* orthorhombic (Pca2_1) Hf0.5Zr0.5O2(001) ferroelectric capacitor with Ti-terminated TiN(111) electrodes at zero bias, 8 cation planes thick, ordered alloy, rock-salt TiN strained to fit the film, abrupt single-domain model, polarization counted from cubic fluorite, with Y in place of all the outermost cations and 1/2 O removed for each outermost cation at its top interface: LDA on r2SCAN+rVV10 geometries (remark: not checked against measurements) average electron barrier of the two contacts, poled up minus poled down -0.39 eV, energy difference between polarization states (up minus down) -0.52 J/m²
* short-circuited CoSi2/o-Hf0.5Zr0.5O2/CoSi2 heterostructure (polar Pca2_1 phase, Si-terminated electrodes, all layers (001)-oriented), 8 cation planes thick, ordered alloy, fluorite-type CoSi2 strained to fit the film, abrupt single-domain model, polarization counted from cubic fluorite, with 1/2 F added for each outermost cation at its top interface: r2SCAN+rVV10 (remark: not checked against measurements; the electrode is strained by up to 5.1%; an electrode reconstructed) average electron barrier of the two contacts, poled up minus poled down -0.03 eV, energy difference between polarization states (up minus down) 0.47 J/m², first-order estimate of the voltage applied to the top electrode for equal stability of both polarities -0.43 V